Computed values

At the ωB97M-V//ωB97X-D3(BJ) level, the splitting of a free WO2I molecule into neutral WOI and O fragments (remark: not checked against measurements) shows a bond cleavage energy at 0 K of 6.97 eV.
At the CCSD(T)//ωB97X-D3(BJ) level, the gas-phase dissociation GaMe(OH2) → GaMe + H2O (remark: not checked against measurements) shows a bond cleavage energy at 0 K of 0.18 eV.